sinoite (disilicon dinitride oxide), point defect Ir_Si, 1/24 substitution | DSH | computed widest DOS gap near the Fermi level EF 4.142 eV | computed gap between the highest occupied and lowest unoccupied levels 4.142 eV | total spin moment per cell 1 μB | largest local spin magnetic moment μ_spin 0.490 μB
SrAu₂AgGe, slab model of the (010) surface, thickness ≈ 9 Å, indexed as {100} in the underlying tetragonal cell, Sn substituted for the outermost Ge | SOGGA | work function Φ 3.64 eV